[HSE06 ΔSCF] Al2O3/In-terminated InP(001), O atom (bonded to 1 Al at 1.76 Å and 1 In at 2.14 Å with an angle of 103°; 0.2 Å into the amorphous Al2O3 from the interface) in a stack (remark: atoms' shifts narrowly missed their lab check; one small model of the interface): core-level O 1s binding-energy shift (relative to the mean line inside the amorphous Al2O3) = -1.35 eV
[r²SCAN ΔSCF] amorphous In-Ga-Zn oxide (In:Ga:Zn = 1:1:4), O atom (neighbours Zn at 1.87 Å (which has 4 O), Zn at 2.07 Å (4 O), In at 2.10 Å (5 O), Zn at 2.44 Å (5 O); 3.99 Å from the defect) at an O vacancy (charge 0; the missing O was bonded to 1 Ga and 2 Zn; nearest metals Ga at 1.5 Å, Zn at 1.7 Å, Zn at 1.7 Å, Zn at 3.4 Å and Zn at 3.4 Å) (remark: not checked against measurements; a learned potential made the glass): core-level O 1s binding-energy shift (relative to its element's mean in the defect-free film) = -0.61 eV
[r²SCAN ΔSCF] amorphous 1:1:2 indium-gallium-zinc oxide, O atom (neighbours Ga at 1.89 Å (which has 4 O), Zn at 1.99 Å (4 O), In at 2.07 Å (5 O), Zn at 2.29 Å (5 O)), undefected host, quenched structure no. 1 (remark: not checked against measurements; a learned potential made the glass): core-level O 1s binding-energy shift (relative to its element's mean in the defect-free film) = 0.15 eV
[PBEsol ΔSCF on r²SCAN+rVV10 geometries] α-cristobalite SiO2(101) with 4.9 single silanols per nm², O atom (in C9H24HfN3O3; bonded to O and C; accepting 2 H bonds from O) of the adsorbed product of the step O-Hf(NEtMe)3* + O3 → O-Hf(NEtMe)2(NMeCHMe-OOOH)* (earlier: Hf(NEtMe)4 binds at O-H and loses NEtMe as HNEtMe), coverage 0.61 per nm² (remark: not checked against measurements; the product may have lower forms; less sure, as electrons probably drifted into a level that the hole pulls down): core-level O 1s binding-energy shift (relative to O bonded to O in gaseous O3) = -3.37 eV
[LAK ΔSCF on r²SCAN geometries] amorphous 1:3:2 indium-gallium-zinc oxide, O atom (of a hydroxyl; neighbours Zn at 1.91 Å (which has 5 O), In at 2.10 Å (5 O); H at 0.981 Å; 0.98 Å from the defect) at interstitial H (charge -1; as a hydroxyl; nearest metals Zn at 2.4 Å, In at 2.7 Å, Ga at 2.7 Å, Zn at 2.7 Å and In at 2.8 Å) (remark: a learned potential made the glass; metals trap two of the electrons, and in HSE06 such forms are almost never as stable as charge +1; includes a lasting rearrangement of the glass; without the cell's charged background, about 0.2 eV higher per unit of positive charge): core-level O 1s binding-energy shift (relative to its element's mean in the defect-free film) = 0.20 eV
[PBEsol ΔSCF on r²SCAN geometries] TiN(001)/a-ZrO2/TiN(001) stack, O atom (bonded to 1 Ti at 2.07 Å and 3 Zr at 2.11 to 2.16 Å; 2.0 Å into the amorphous ZrO2 from the electrode's outer plane) in a stack (remark: atoms' shifts narrowly missed their lab check; one small model of the interface; the stack has a lower, rebuilt form; the shift's zero is unsure by a few tenths of an eV): core-level O 1s binding-energy shift (relative to the mean line 3 to 5.5 Å from the metal in the amorphous ZrO2) = 0.27 eV, initial-state part of the O 1s shift (relative to the mean line 3 to 5.5 Å from the metal in the amorphous ZrO2) = 0.38 eV, final-state (screening) part of the O 1s shift (relative to the mean line 3 to 5.5 Å from the metal in the amorphous ZrO2) = -0.11 eV
[HSE06 ΔSCF] SiO2 on the {0001} faces of 4H-SiC, O atom (bonded to 1 H at 0.96 Å and 1 Si at 1.60 Å with an angle of 119°; 4.8 Å from the defect's centre; 3.5 Å into the amorphous SiO2 from the interface at the Si face (0001) of 4H-SiC) at an O vacancy (charge 0; 3.8 Å into the amorphous SiO2 from the interface at the C face (000-1) of 4H-SiC) in a stack (remark: atoms' shifts narrowly missed their lab check; one small model of the interface): core-level O 1s binding-energy shift (relative to the mean line inside the amorphous SiO2 without the defect) = -0.30 eV
[r²SCAN ΔSCF] amorphous In-Zn mixed oxide with a molar In-to-Zn ratio of 1:1, O atom (of a hydroxyl; neighbours In at 2.25 Å (which has 5 O), In at 2.31 Å (5 O), In at 2.50 Å (5 O); H at 0.973 Å; 0.97 Å from the defect) at interstitial H (charge -1; as a hydroxyl; nearest metals In at 2.6 Å, Zn at 2.6 Å, In at 2.6 Å, Zn at 2.7 Å and In at 2.9 Å) (remark: a learned potential made the glass; it may ionize in a larger cell; metals trap two of the electrons, and in HSE06 such forms are almost never as stable as charge +1; without the cell's charged background, about 0.2 eV higher per unit of positive charge): core-level O 1s binding-energy shift (relative to its element's mean in the defect-free film) = 1.07 eV
[r²SCAN ΔSCF] a-InGaZnO4 at a low density of 4.75 g/cm³, O atom (of those within 4 Å) whose 1s level changes most at interstitial H (charge -1) (remark: not checked against measurements; a learned potential made the glass; without the cell's charged background, about 0.2 eV higher per unit of positive charge; some sites aren't minima in HSE06; some sites include a lasting rearrangement of the glass; most sites probably have a lower form): core-level O 1s binding-energy shift (relative to its element's mean in the defect-free film, mean over the 3 sites where it's bonded to 2 In, 1 Ga and 1 Zn) = -0.01 eV, core-level O 1s binding-energy shift (relative to its element's mean in the defect-free film, mean over the 4 sites where it's bonded to 2 In and 1 Zn) = -0.77 eV, core-level O 1s binding-energy shift (relative to its element's mean in the defect-free film, mean over the 7 sites where it's bonded to 1 In, 1 Ga and 1 Zn) = -0.69 eV
[PBEsol ΔSCF on HSE06 geometries] non-crystalline Al2O3 layer over a non-crystalline In3GaZn2O8 underlayer, O atom (bonded to 3 Al at 1.79 to 1.82 Å; 2.4 Å from the defect's centre; 5.0 Å into the amorphous Al2O3 from the interface) at an O vacancy (charge +2; 4.2 Å into the amorphous Al2O3 from the interface) in a stack (remark: atoms' shifts narrowly missed their lab check; one small model of the interface; includes a wider rearrangement of the stack; includes this model's interface dipole): core-level O 1s binding-energy shift (relative to the mean line inside the amorphous In3GaZn2O8 without the defect) = 1.90 eV, initial-state part of the O 1s shift (relative to the mean line inside the amorphous In3GaZn2O8 without the defect) = 0.40 eV, final-state (screening) part of the O 1s shift (relative to the mean line inside the amorphous In3GaZn2O8 without the defect) = 1.50 eV
[LAK ΔSCF on r²SCAN geometries] amorphous In-Ga oxide (In:Ga = 3:1), O atom (of a hydroxyl; neighbours Ga at 1.93 Å (which has 4 O), In at 2.23 Å (6 O); H at 0.980 Å; 0.98 Å from the defect) at interstitial H (charge +1; as a hydroxyl; nearest metals Ga at 2.5 Å, In at 2.7 Å, Ga at 2.9 Å, Ga at 3.2 Å and In at 3.2 Å) (remark: a learned potential made the glass; without the cell's charged background, about 0.2 eV higher per unit of positive charge): core-level O 1s binding-energy shift (relative to its element's mean in the defect-free film) = 2.26 eV
[r²SCAN ΔSCF on HSE06 geometries] m-HfO2(001) on a-SiO2, O atom (bonded to 1 H at 0.96 Å and 2 Hf at 2.10 to 2.15 Å; bonded to the added H; 0.5 Å into the monoclinic HfO2 from the interface) at interstitial H (charge +1; 0.4 Å into the amorphous SiO2 from the interface) in a stack (remark: atoms' shifts narrowly missed their lab check; one small model of the interface): core-level O 1s binding-energy shift (relative to the same atom without the defect) = 2.72 eV
[HSE06 ΔSCF] non-crystalline Al2O3 layer over a non-crystalline InGaZnO4 underlayer, O atom (bonded to 3 Al at 1.83 to 1.89 Å; 2.7 Å from the defect's centre; 1.3 Å into the amorphous Al2O3 from the interface) at Sn on Ga's site with added H (charge +2; 0.5 Å into the amorphous InGaZnO4 from the interface) in a stack (remark: atoms' shifts narrowly missed their lab check; one small model of the interface; includes a wider rearrangement of the stack; atoms move off their sites; the band offset between the layers probably has the wrong sign): core-level O 1s binding-energy shift (relative to the mean line inside the amorphous InGaZnO4 without the defect) = 0.13 eV
[HSE06 ΔSCF on r²SCAN geometries] amorphous Ga-Zn oxide (Ga:Zn = 2:1), O atom (neighbours Ga at 1.90 Å (which has 4 O), Zn at 1.98 Å (4 O), Zn at 2.05 Å (4 O), Zn at 2.10 Å (4 O); 1.75 Å from the defect) at an O vacancy (charge +2; the missing O was bonded to 2 Ga and 2 Zn; nearest metals Ga at 1.8 Å, Zn at 2.3 Å, Zn at 2.6 Å, Ga at 2.6 Å and Zn at 3.0 Å) (remark: not checked against measurements; a learned potential made the glass; includes a lasting rearrangement of the glass; without the cell's charged background, about 0.2 eV higher per unit of positive charge): core-level O 1s binding-energy shift (relative to its element's mean in the defect-free film) = 0.39 eV
[PBEsol ΔSCF on r²SCAN+rVV10 geometries] am-HfO2 with a surface OH concentration of 6.7 per nm², O atom (bonded to C and Si, and to Hf of the surface; one of 2 alike) of intact adsorbed Si(OEt)4, at a coverage of 0.84/nm² (remark: not checked against measurements; one small patch, and a learned potential made the glass; a bond of the surface opens): core-level O 1s binding-energy shift (relative to O bonded to C and Si in gaseous Si(OEt)4) = -0.38 eV
[PBEsol ΔSCF on r²SCAN geometries] rutile germanium dioxide (P42/mnm), molybdenum substituting for germanium, charge +2, atom: O with 1 Mo at 1.85 Å and 2 Ge at 1.94 to 2.04 Å, 1.8 Å from the defect (remark: such values missed their lab check; less sure, as charge may have moved towards the hole): core-level O 1s binding-energy shift (relative to the perfect crystal) = 0.96 eV